{"compound": "Zn2SnO4 (P4122) with Al on 6.25% of the Zn sites (1.5×10²¹ cm⁻³)", "system": "periodic array of neutral dopants, site beside 6 O, at the undoped r2SCAN lattice, site symmetry 2", "method": "r2SCAN meta-GGA", "remark": "not checked against measurements", "average first-shell distance around aluminum [Å]": 1.948, "distance from Al to its closest neighboring atom [Å]": 1.903, "largest distance from Al to a nearest neighbor [Å]": 2.004, "deviation of the aluminum position from the ideal site [Å]": 0.07, "mean NN distance d_NN of the replaced atom (undoped host) [Å]": 2.123, "average linear lattice strain if the cell were allowed to relax [%]": -0.014}